r²SCAN gives ZnCaBr2 (R-3m) an electron effective mass m* of 0.54 m0.

LDA predicts that Al5AsSb4 (Cm) has an electron effective mass m* of 0.32 m0.

r²SCAN predicts that PbPdYLi (F-43m) (remark: doubtful) has an electron effective mass m* of 0.48 m0.

r²SCAN gives BiAl2SbO8 (Immm) an electron effective mass m* of 0.24 m0.

GGA-PBEsol predicts that Ba3SiSe5 (I4/mcm) has an electron effective mass m* of 0.50 m0.

r2SCAN+D4 gives RbLi2BiCl6 (R-3) an electron effective mass m* of 1.12 m0.

r²SCAN gives ZrTl3Y3Te8 (R-3m) an electron effective mass m* of 0.57 m0.

r2SCAN+rVV10 gives LaSi2TaO8 (I-4) (remark: doubtful) an electron effective mass m* of 4.15 m0.

r²SCAN predicts that SnSb4Te7 (P-3m1) (remark: doubtful: the gap is so narrow that the bands may be inverted) has an electron effective mass m* of 0.15 m0.

r2SCAN+rVV10 predicts that WPbRaO6 (P312) has an electron effective mass m* of 0.45 m0.

GGA-PBEsol gives PdKRbBr2Cl2 (P2/m) an electron effective mass m* of 0.84 m0.

r²SCAN predicts that Mg6CdS7 (R3m) has an electron effective mass m* of 0.32 m0.

r²SCAN predicts that SiGeS4 (P21) has an electron effective mass m* of 0.96 m0.

GGA-PBEsol gives InLiSeS (I212121) an electron effective mass m* of 0.24 m0.

r²SCAN predicts that ZnCdSi2Sb2P2 (C2) has an electron effective mass m* of 0.17 m0.

LDA predicts that Al2ZnSe3Te (P1) has an electron effective mass m* of 0.20 m0.

r2SCAN+D3(BJ)-ATM gives AgRbBr2 (P4/nmm) an electron effective mass m* of 0.30 m0.

LDA predicts that Cd3ZnMg2Se2Te4 (C2) has an electron effective mass m* of 0.08 m0.

r²SCAN gives Ca4Ba2SeS5 (C2/m) (remark: doubtful) an electron effective mass m* of 0.43 m0.

HSE06 predicts that SnPb2MgTeS3 (Pm) (remark: doubtful) has an electron effective mass m* of 0.23 m0.

TASK predicts that AlAgSiO4 (I-4) has an electron effective mass m* of 0.51 m0.

mTASK gives ZnTiTeO6 (P312) an electron effective mass m* of 0.63 m0.

LDA gives K3VS2Se2 (Cmm2) an electron effective mass m* of 3.32 m0.

LDA gives BeKAs (P-6m2) an electron effective mass m* of 0.47 m0.

TASK predicts that ZrAgRbF6 (P312) has an electron effective mass m* of 1.50 m0.

LDA gives B3NP2 (Imm2) an electron effective mass m* of 0.39 m0.

LDA (VWN) gives AuK4HCl2 (P2/m) an electron effective mass m* of 0.46 m0.

GGA-PBEsol predicts that PbMgCs2Te4 (I-42m) (remark: doubtful: the gap is so narrow that the bands may be inverted) has an electron effective mass m* of 0.34 m0.

GGA-PBEsol predicts that La2TaNbO8 (Cm) has an electron effective mass m* of 1.08 m0.

mBEEF gives Cs2KAg3C6 (C2/m) an electron effective mass m* of 0.53 m0.

r2SCAN+D3(BJ) predicts that HgCsRbTe (F-43m) has an electron effective mass m* of 0.34 m0.

GGA-PBEsol predicts that Hf2TiGeC4 (P3m1) has an electron effective mass m* of 0.48 m0.